At the hybrid DFT (HSE06) level, YPdNiIn(110) (No. 216) (9.3 Å thick film) shows a D(E) averaged from about 0.2 eV below to about 0.2 eV above EF of 0.453 states/eV per atom.

At the r2SCAN+rVV10 level, a 2D sheet of Hf2VS6 (No. 148) (1L) shows a D(E) averaged from about 0.2 eV below to about 0.2 eV above EF of 0.333 states/eV per atom, an electron spin polarization in an energy window around EF of 97.07 % and a max. atomic spin moment ms of 1.180 μB.

According to BEEF-vdW, PtAu3 (No. 139) has a D(E) averaged from about 0.2 eV below to about 0.2 eV above EF of 0.249 states/eV per atom.

According to HSE03, SrNiSi2(11-20) (No. 160) (9.7 Å thick film) (remark: doubtful) has a D(E) averaged from about 0.2 eV below to about 0.2 eV above EF of 0.370 states/eV per atom.

According to optB88-vdW, Sc2IrCo (No. 225) has a D(E) averaged from about 0.2 eV below to about 0.2 eV above EF of 0.360 states/eV per atom, an average Fermi velocity of 4.679 10⁵ m/s, an electron spin polarization in an energy window around EF of 32.89 % and a max. atomic spin moment ms of 0.448 μB.

At the v2-sregTM level, rock-salt indium monoarsenide(110) (4.0 Å thick film) shows a D(E) averaged from about 0.2 eV below to about 0.2 eV above EF of 0.330 states/eV per atom.

According to r2SCAN+SOC, Mg3Ga(111) (No. 221) (10.0 Å thick film) (remark: doubtful) has a D(E) averaged from about 0.2 eV below to about 0.2 eV above EF of 0.330 states/eV per atom.

At the HSE12s level, the (100) surface of HfMoN2 (Pnma) (8.1 Å film) shows a D(E) averaged from about 0.2 eV below to about 0.2 eV above EF of 0.297 states/eV per atom.

According to DFT (r2SCAN), Ti3Cu2Al4(010) (No. 12) (4.2 Å thick film) has a D(E) averaged from about 0.2 eV below to about 0.2 eV above EF of 0.900 states/eV per atom.

According to SG4, La2Ag2SiSn(11-20) (No. 156) (9.3 Å thick film) (remark: doubtful) has a D(E) averaged from about 0.2 eV below to about 0.2 eV above EF of 0.422 states/eV per atom.

According to DFT (r2SCAN), the (010) surface of YWO4 (Cmmm) (10.3 Å film) has a D(E) averaged from about 0.2 eV below to about 0.2 eV above EF of 0.443 states/eV per atom.

At the DFT (r2SCAN) level, the (110) surface of VRh (P4/mmm) (21.0 Å film) shows a D(E) averaged from about 0.2 eV below to about 0.2 eV above EF of 1.049 states/eV per atom.

At the optB88-vdW level, La2Pd6P(0001) (No. 166) (17.0 Å thick film) shows a D(E) averaged from about 0.2 eV below to about 0.2 eV above EF of 0.499 states/eV per atom.

At the DFT-PBEsol level, Tb2Mo3Si4(010) (No. 14) (13.7 Å thick film) shows a D(E) averaged from about 0.2 eV below to about 0.2 eV above EF of 1.960 states/eV per atom, an electron spin polarization in an energy window around EF of -72.15 % and a max. atomic spin moment ms of 5.980 μB.

According to DFT (LDA), HfZr3Au2(110) (No. 99) (4.6 Å thick film) has a D(E) averaged from about 0.2 eV below to about 0.2 eV above EF of 1.468 states/eV per atom.

At the DFT-PBEsol level, the (010) surface of Fe5Ni6Cu (Cmmm) (15.8 Å film) shows a D(E) averaged from about 0.2 eV below to about 0.2 eV above EF of 0.836 states/eV per atom, an electron spin polarization in an energy window around EF of -52.03 % and a max. atomic spin moment ms of 3.026 μB.